Calculated properties

When tetragonal TiCu2Ge (P4/mmm) is calculated with r²SCAN+D3(BJ)-ATM, the density of states within about 0.4 eV of the Fermi energy is 0.540 states/eV per atom. When a (11-20) film of Gd2O3 (about 7 Å thick, with Ga for the outermost Gd) is calculated with r2SCAN, the conduction band minimum below the vacuum level is 4.57 eV. When Cd substituting for Al in ZrCu4Al (F-43m) (25% Cd) is calculated with PBEsol, the density of states within about 0.4 eV of the Fermi energy is 0.472 states/eV per atom. When orthorhombic Sc5TiIn6 (001) (Immm) (19.9 Å thick) is calculated with HISS (remark: doubtful: it includes the strain energy of another functional's geometry), the γ_surf is 1.10 J/m^2. When CsLi3Nb4S12 (Im-3) is calculated with HSE06, the cell volume per atom is 19.7 A^3/atom. We ran HSE06 on tetragonal Ni7Ge2Si (100) (I4/mmm) (3.6 Å thick) and found that its workfunction is 4.79 eV. We ran MACE-MPA-0 (machine-learned potential) on a neutral S vacancy (site 2 of 3) in Cd6S5Se (C2) (36-atom cell, from the pure elements) and found that its E_form is 2.55 eV. We ran N12-SX on a 2D slab of monoclinic WMo2Se4Te2 (Cm) (1-layer slab) (remark: doubtful) and found that its ionisation energy is 5.59 eV. When Vac_{Hf}^0 in cubic La2Hf3O9 (I23) (cell size N_atoms = 28) is calculated with sX-LDA, the calculated gap between the highest occupied and lowest unoccupied levels is 1.560 eV, the net spin magnetic moment per cell is 4 Bohr magnetons and the largest atomic spin magnetic moment is 0.859 Bohr magnetons. We ran r2SCAN on La_{Sr} in cubic SrPdAg4 (F-43m) (substituted fraction x = 1/4) (remark: doubtful: the average over energy may be far from the value at the Fermi level itself, and can even change the other way) and found that its density of states within about 0.4 eV of the Fermi energy is 0.325 states/eV per atom. We ran LDA on a sheet of GeAs2 (Pbam) (1 layer) and found that its ionisation energy is 5.34 eV. We ran HSE06 on tetragonal Ta5WMo4 (110) (P4/mmm) (4.5 Å thick) (remark: doubtful: it includes the strain energy of another functional's geometry) and found that its γ_surf is 3.11 J/m^2. When tetragonal BaSr2CaSb2O (100) (I4mm) (4.9 Å thick) is calculated with PBEsol, the γ_surf is 0.54 J/m^2. When the (11-20) surface of Ta2RuNiSi2 (R3m) (10.2 Å film) is calculated with SCAN+rVV10, the workfunction is 4.44 eV. When tetragonal Nd2Ru2O7 (I41/amd) is calculated with PBEsol, the cell length a is 7.216 Å and the unit-cell edge length c is 10.21 Å. We ran PET-OMat-S (machine-learned potential) on rhombohedral PbSnTe2 (11-20) (R-3m) (4.5 Å thick) and found that its γ_surf is 0.14 J/m^2.